1. monolayer WSSe (S side down) on Al(100): r2SCAN+rVV10 with HSE06 band edges (remark: this method failed a lab check: a barrier's change between two contacts, against spectra) n-SBH 0.501 eV, p-SBH 1.429 eV
2. TiSi on 6H-SiC(0001): r2SCAN with HSE06 band edges (remark: this method failed its lab check) n-SBH 0.92 eV, p-SBH 1.99 eV
3. In on diamond(111): r2SCAN with HSE06 band edges (remark: this method failed its lab check) n-SBH 4.06 eV, p-SBH 1.23 eV [observed: In on C (diamond): Schottky barrier for holes = 0.81 eV ((001) face, hydrogen-terminated surface, I-V)]
4. tetragonal MnIr(110)/hexagonal CdSe(112̄0) interface: r2SCAN+rVV10 with HSE06 band edges (remark: this method failed a lab check: a barrier's change between two metals on one substrate) n-SBH -0.39 eV, p-SBH 1.85 eV